Calculated properties

A Zn atom (neighbours O at 1.94, 2.01 and 2.13 Å; H at 1.66 Å; nearest metal In at 3.02 Å; 1.48 Å from the defect) at an O vacancy holding one H (charge -1; as H on metal; the missing O was bonded to 1 In, 1 Ga and 1 Zn; nearest metals Zn at 1.5 Å, Ga at 2.0 Å, In at 2.8 Å, In at 3.2 Å and Ga at 3.3 Å) in amorphous InGaZnO<sub>4</sub> cooled from the melt at 270 K/ps was studied in LAK ΔSCF on r²SCAN geometries (remark: not checked against measurements; a learned potential made the glass; it may ionize in a larger cell; metals trap two of the electrons, and in HSE06 such forms are almost never as stable as charge +1; without the cell's charged background, about 0.2 eV higher per unit of positive charge), where its Zn 2p binding energy relative to the average for zinc in the defect-free film equals 0.15 eV.